When Mn$_{3}$Co (P$\bar{6}$m2) is calculated with MEAM (force field), the bulk modulus K is 153 GPa.
When VCoGe$_{2}$ (P4/nmm) is calculated with PET-OMat-S (machine-learned potential), the E$_{f}$ is -0.17 eV atom⁻¹.
When NaSrSb (F-43m) is calculated with M05, the calculated band gap is 3.38 eV.
We ran TM on HfGa$_{2}$ (P6/mmm) and found that its near-Fermi-level density of states (DOS, window half-width ≈ 0.4 eV) is 0.211 states/eV per atom.